DFT results

Crystal & Case & Method & Remark & E$_{ad}$ (negative values indicate attraction to the surface) [eV] \\
\hline
H2O adsorbed on GaN(0001), with OH on three in four of the top Ga atoms and H2O on the rest & 0.95 intact molecules per nm² & HSE06-D3//r2SCAN+rVV10 & not checked against measurements; the slab has an unscreened polarization field; the surface is metastable, as it has a lower form; a bond of the surface opens & -0.77 \\